DFT results

Calculations on W(CH$_3$) adsorbed on the Si-terminated (112) surface of tetragonal WSi$_2$ precovered with Si at 14.5 nm⁻² (surface cell area 1.24 nm²) with rev-vdW-DF2 (remark: the surface itself rearranges; the search may have missed a lower arrangement of the layer) yield a smallest bond length between W of the adsorbate and Si of the surface of 2.44 angstrom, a minimum W-W bond length between adsorbate and surface of 3.36 angstrom, a W–C bond length in the adsorbate of 2.16 angstrom and a max. C-H bond length (adsorbate) of 1.11 angstrom.